Simulation summary

Ir(111) clean surface, reaction NMe2* → NMe* + CH3* (ligand's decomposition on a metal; following HNMe2 → NMe2* + H), periodic surface cell, 1.02 nm² by r2SCAN+rVV10 → N-C distance at the transition state (a bond that the reaction breaks) 2.07 Å, lower bound on the transition state's imaginary frequency 770 cm-1